{"formula": "wurtzite CoO(0001) with 5.7 bridging OH per nm² (a model of cobalt's native oxide) versus methylated amorphous SiO2 (a model of SiOCH), with 2.8 Si-CH3 and 1.4 OH per nm²", "case": "initial uptake of bis(ethylcyclopentadienyl)ruthenium after the inhibitor acetic acid (100 Pa; a layer with a one-molecule gap in each cell wherever it stays, which leaves SiOCH with none), under 10 Pa of precursor", "xc": "transition-state theory on r2SCAN+rVV10 (no better than guessing on published processes)", "remark": "this method missed its lab check on sticking probabilities; first steps on ideal surfaces, not a film's selectivity; one patch of a glass that a learned potential made; the slab may have a lower form; this approach missed its lab check on selectivity; uptake on SiOCH may be too high; uptake on oxidised Co may be too low", "lg of the uptake rate on surface-oxidised Co relative to that on SiOCH, at 250 °C": -0.9, "lg of the uptake rate on surface-oxidised Co relative to that on SiOCH, at 350 °C": -0.9}